{"compound": "SiMe4 adsorbed on hydroxylated monoclinic HfO2(001), with 7.6 bridging OH per nm²", "system": "coverage 0.95 per nm², intact", "method": "r2SCAN+rVV10", "net charge of the adsorbed species by Bader partitioning [e]": 0.00, "VL shift upon adsorption [eV]": -0.13}